Cu2O in Cmcm by SevenNet-0 (machine-learned potential) (remark: doubtful: it relaxed to a cell whose proportions differ from the given one's by over 8%) => energy per atom referenced to the Pn-3m structure 19.27 meV per atom